First-principles data

Formula  Space group  System  Method  Remark  Result  experimental value
Co₂InSb  P2₁  uniaxial strain ∥ [001]: -0.75%  PBEsol  -  elastic strain energy 0.380 meV per atom; uniaxial tensile stress (negative in compression) -1.054 GPa  -
rutile F₂Zn  -  -  revPBE  -  calculated energy gap 3.56 eV  band gap 7.0 eV
Hf₃MoN₄  Imm2  -  TPSS  doubtful: it includes the strain energy of another functional's geometry  enthalpy of formation -1.42 eV per atom  -
Lu₂MgO₄  I4/mmm  -  r2SCAN  -  enthalpy of formation -3.35 eV per atom  -
ordered Hf₀.₅Zr₀.₅Ge₀.₅Si₀.₅O₄  I-4  -  PBEsol  -  volume per atom 10.0 Å^3/atom  -
S₄SnZr  -  2D slab, in-plane uniaxial ε = +1.5%, ⊥ shortest lattice translation  PBEsol  -  lattice parameter along the a axis 3.621 Å; cell parameter along the b axis 6.473 Å; average nearest-neighbor distance ⟨d_NN⟩ 2.545 Å; separation of the outermost nuclei along the surface normal 2.908 Å; shortest bond length from Zr to its first coordination sphere 2.543 Å; longest Zr bond length in the first coordination shell 2.624 Å  -
AgAlPt₂W₁₂  P2/m  -  MACE-MPA-0 (machine-learned potential)  -  minimum optical phonon frequency ω_min at the Γ point (imaginary modes negative) 23.23 cm^-1  -
ordered In₀.₅Ga₁.₅O₃  Cm  uniaxial strain ∥ [100]: -1%  PBE  -  electron effective mass 0.20 mₑ  -
BaO₂STi  P4/mmm  -  r2SCAN  -  electron effective mass 0.43 mₑ  -
O₄SiTi  C2  uniaxial strain ∥ [001]: +4.5%  r2SCAN  -  volume per atom 18.4 Å^3/atom  -
BTi  Pnma  (001)-plane biaxial strain: +1.6%  PBEsol  -  density of states N(E) averaged over approximately E_F ± 0.2 eV 0.507 states/eV per atom; elastic strain energy 7.750 meV per atom; average of the two in-plane principal stresses (tension taken as positive) 8.296 GPa  -
ordered AlP₀.₅Sb₀.₅  P3m1  uniaxial strain ∥ [11-20]: -0.5%  r2SCAN  -  calculated energy gap 0.73 eV  -